First-principles data

| crystal | system | theory | remark | result |
|---|---|---|---|---|
| 1L GeSe (SnS-type) with a neutral 180° domain wall | at +2% strain along the armchair axis with the other axis held, started on a row with an upper metal, two walls per 10 cells | LDA | not checked against measurements; the wall may be at a saddle, and functionals differ widely | wall energy (negative if stripes are preferred) 45.70 meV/Å; wall width (from the steepest gradient between rows) 9.5 Å; peak polar displacement between the walls as a share of the uniform layer's 0.93 |
| uncharged 180° domain wall in an SnS-type monolayer of Sn2STe (Sn and S above, Sn and Te below) | started between two rows, two walls per 6 cells | GGA-PBEsol | not checked against measurements; the wall may be at a saddle, and functionals differ widely | wall energy (negative if stripes are preferred) 25.99 meV/Å; peak polar displacement between the walls as a share of the uniform layer's 0.95 |
| an uncharged 180° domain wall in an SnS-type monolayer of Sn2SSe (Sn and S above, Sn and Se below) | started on a row with a lower metal, two walls per 10 cells | r²SCAN+rVV10 | not checked against measurements; the wall may be at a saddle, and functionals differ widely | wall energy (negative if stripes are preferred) 55.86 meV/Å; wall width (from the steepest gradient between rows) 5.2 Å; peak polar displacement between the walls as a share of the uniform layer's 1 |
| 1L SiS (SnS-type) with a neutral 180° domain wall | started between two rows, two walls per 6 cells | GGA-PBEsol | not checked against measurements; the wall may be at a saddle, and functionals differ widely | wall energy (negative if stripes are preferred) 196.05 meV/Å; peak polar displacement between the walls as a share of the uniform layer's 0.99 |
| uncharged 180° domain wall in an NbOI2-type monolayer of NbOFCl (F above, Cl below) | started within a pair of chains, two walls per 2 cells | GGA-PBEsol | not checked against measurements; the wall may be at a saddle, and functionals differ widely | wall energy (negative if stripes are preferred) -0.68 meV/Å; peak polar displacement between the walls as a share of the uniform layer's 1.03 |
| uncharged 180° domain wall in an SnS-type monolayer of Ge2SSe (Ge and S above, Ge and Se below) | started on a row with a lower metal, two walls per 10 cells | r²SCAN+rVV10 | not checked against measurements; the wall may be at a saddle, and functionals differ widely | wall energy (negative if stripes are preferred) 191.53 meV/Å; wall width (from the steepest gradient between rows) 4.0 Å; peak polar displacement between the walls as a share of the uniform layer's 1.05 |